ωB97M-V//PBE0-D3(BJ) gives the gas-phase reaction InF3(CO) → InF3 + CO (remark: this method missed its lab check) a bond dissociation enthalpy, ΔH_298 of 44.0 kJ mol⁻¹, a ΔrG (298 K, 1 bar) of 8 kJ mol⁻¹, a ΔrG (500 K, 1 bar) of -18 kJ mol⁻¹ and a ΔrG (700 K, 1 bar) of -44 kJ mol⁻¹.
PBE0-D3(BJ)//ωB97X-D3(BJ) predicts that the gas-phase EI fragmentation CoOI + e⁻ → [CoO]⁺ + I + 2e⁻ (remark: not checked against measurements) has a minimum energy thermochemically required for the reaction at 0 K of 11.52 eV.